Computed values

Q: What does AM05 give for the Y_Ba defect in Ba2Au3SnSb4 in #21 (1 in 6)?
A: The density of states within about 0.4 eV of the Fermi level is 0.322 states/eV per atom.